## a-InGaZnO$_{4}$ (low density, 5.53 g/cc), O atom (neighbours Ga at 2.01 Å (which has 5 O), In at 2.15 Å (7 O), In at 2.16 Å (5 O), In at 2.49 Å (4 O); 4.29 Å from the defect) at an O vacancy holding one H (charge 0; as H on metal; the missing O was bonded to 1 In, 1 Ga and 1 Zn; nearest metals Ga at 1.7 Å, Zn at 2.2 Å, In at 2.3 Å, Ga at 2.8 Å and Ga at 3.3 Å)
LAK on r2SCAN geometries results
remark: not checked against measurements; a learned potential made the glass; it may ionize in a larger cell; this form is never the stable one in HSE06
¹⁷O a$_{iso}$: -81.0 MHz
¹⁷O hyperfine coupling A$_{xx}$ (smallest-magnitude principal value): -73.0 MHz
¹⁷O hyperfine principal value (intermediate in magnitude): -74.0 MHz
largest-magnitude principal component of the oxygen-17 hyperfine interaction: -95.0 MHz